Calculated properties

AgGa₅Te₈ (C2) by r²SCAN+rVV10 -> stiffness coefficient c11 64.1 GPa, stiffness coefficient c12 28.2 GPa, stiffness coefficient c13 12.6 GPa, stiffness coefficient c22 54.6 GPa, stiffness coefficient c23 28.4 GPa, stiffness coefficient c33 63.9 GPa